First-principles data

amorphous InGaZnO4, O atom (bonded to 2 In and 1 Zn at 1.96 to 2.08 Å), defect-free quenched configuration #3 by HSE06 on r²SCAN geometries (remark: such values missed their lab check; a learned potential made the glass) -> C_Q(¹⁷O) 5.90 MHz